First-principles data

CsCdBr3 (space group P63/mmc) by PBE+D3(BJ) (remark: doubtful) => hole effective mass (harmonic mean over directions) 0.989 mₑ
trigonal La2Y2Lu2O9 (space group No. 156), -2.4% axial strain in the [0001] direction by DFT-r2SCAN (remark: doubtful) => hole effective mass (harmonic mean over directions) 4.750 mₑ
cubic tripotassium antimonide (space group No. 225), under an applied pressure of 4 GPa by DFT-PBE (remark: doubtful) => hole effective mass (harmonic mean over directions) 0.884 mₑ
rhombohedral ScAlO3 (scandium orthoaluminate) (space group No. 148), ordered R3 structure with 64% unlike-atom pairs by DFT-PBE (remark: doubtful) => hole effective mass (harmonic mean over directions) 1.206 mₑ
Al2GaBAs4 (space group P-42m), +2.4% biaxial strain in the (001) plane by r2SCAN+rVV10 => hole effective mass (harmonic mean over directions) 0.181 mₑ
open-framework elemental silicon (Si24), (100)-plane biaxial strain: -1.5% by GFN1-xTB (tight binding) => hole effective mass (harmonic mean over directions) 0.449 mₑ, strain energy E_s 5.229 meV atom⁻¹, average in-plane stress (tensile positive) -2.381 GPa [measured: unstrained Si (phase not stated): hole mass 0.16 m_e (smallest effective mass)]
Sn2GeSi3N8 (space group Pm) by DFT-PBE (remark: doubtful) => hole effective mass (harmonic mean over directions) 1.615 mₑ
GeBi4Te7 (space group P-3m1), +4.5% shear strain between [11-20] and [1-100] by DFT (LDA) (remark: doubtful: the gap is so narrow that the bands may be inverted) => hole effective mass (harmonic mean over directions) 0.078 mₑ
trigonal ordered Sc0.25Al0.75N (space group No. 156), cell parameters taken from GaAl3N4 by DFT-PBE => hole effective mass (harmonic mean over directions) 1.235 mₑ
Mg2GeSiN4 (space group P21), +1% biaxial strain in the (010) plane by DFT-PBEsol => hole effective mass (harmonic mean over directions) 1.549 mₑ, strain energy E_s 2.375 meV atom⁻¹, average in-plane stress (tensile positive) 3.489 GPa
monoclinic GeSi2N4 (space group No. 11), (001)-plane biaxial strain: -1.5% by GFN1-xTB (tight binding) => hole effective mass (harmonic mean over directions) 2.163 mₑ, strain energy E_s 5.083 meV atom⁻¹, average in-plane stress (tensile positive) -4.668 GPa
orthorhombic TiSiO4 (titanium orthosilicate) (space group No. 65) by DFT-PBEsol => hole effective mass (harmonic mean over directions) 1.832 mₑ
rhombohedral ordered Sc0.6Al0.4N (space group No. 166), (0001)-plane biaxial strain: +1.6% by DFT-PBE => hole effective mass (harmonic mean over directions) 0.444 mₑ, strain energy E_s 8.076 meV atom⁻¹, average in-plane stress (tensile positive) 7.844 GPa
orthorhombic ordered Hf0.75Zr0.25O2 (space group No. 25), (010)-plane biaxial strain: +3% by DFT-PBEsol (remark: doubtful) => hole effective mass (harmonic mean over directions) 1.248 mₑ, strain energy E_s 15.98 meV atom⁻¹
monoclinic Sr3Pb3Nb4S16 (space group No. 12) by DFT-PBEsol (remark: doubtful) => hole effective mass (harmonic mean over directions) 2.060 mₑ
orthorhombic GaAl2N3 (space group No. 21) by DFT-r2SCAN => hole effective mass (harmonic mean over directions) 0.639 mₑ